Simulation summary

## amorphous Ga-Zn oxide (Ga:Zn = 5:1), Ga atom (bonded to 4 O; 3.26 Å from the defect) at an O vacancy (charge +2; the missing O was bonded to 3 Ga; nearest metals Ga at 2.2 Å, Ga at 2.3 Å, Ga at 2.4 Å, Ga at 2.9 Å and Ga at 3.3 Å)
LAK on r2SCAN geometries results
remark: such values missed their lab check; a learned potential made the glass
quadrupole coupling C_Q of ⁷¹Ga: -20.9 MHz

## 4H-silicon carbide (P6$_3$mc), Ag replacing Si (Ag$_{Si}$), 4H polytype, charge -1, spin 1, on the hexagonal site of Si, about C3v symmetry, nucleus: Si with 4 C at 1.84 to 1.90 Å, 1.84 Å from the atom with the most spin, mean of 6 alike
HSE results
remark: the isotropic part lacks core polarization
principal ²⁹Si hyperfine value (smallest in size): 7.59 MHz
principal ²⁹Si hyperfine value (middle in size): 8.48 MHz
principal ²⁹Si hyperfine value (largest in size): 8.70 MHz

## BN (F-43m), Ga migration by the interstitial mechanism, path: the lowest for long-range travel, charge +1
r²SCAN results
remark: a rival form or path lies close; not checked against measurements
migration barrier at a hydrostatic volume change of -1.5%: 5.425 eV
migration barrier at a hydrostatic volume change of +1.5%: 5.410 eV
migration barrier at -2% biaxial strain in the (001) plane in the most favourable orientation: 5.731 eV
migration barrier at +2% biaxial strain in the (001) plane in the most favourable orientation: 5.563 eV
migration barrier at -1% strain under uniaxial stress along [110] in the most favourable orientation: 5.310 eV
migration barrier at +1% strain under uniaxial stress along [110] in the most favourable orientation: 5.241 eV

## Si$_3$N$_4$ capped with SiO$_2$, Si atom (bonded to 3 N at 1.75 to 1.79 Å and 1 Si at 2.43 Å; 1.5 Å from the defect's centre; 0.5 Å into the amorphous Si3N4 from the interface) at an O vacancy (charge 0; 0.3 Å into the amorphous Si3N4 from the interface) in a stack
PBEsol ΔSCF on HSE06 geometries results
remark: atoms' shifts narrowly missed their lab check; one small model of the interface; the frozen core made Si's shifts 12% too large in test molecules
core-level Si 2p binding-energy shift (relative to the mean line inside the amorphous Si3N4 without the defect): 0.03 eV
initial-state part of the Si 2p shift (relative to the mean line inside the amorphous Si3N4 without the defect): 0.16 eV
final-state (screening) part of the Si 2p shift (relative to the mean line inside the amorphous Si3N4 without the defect): -0.13 eV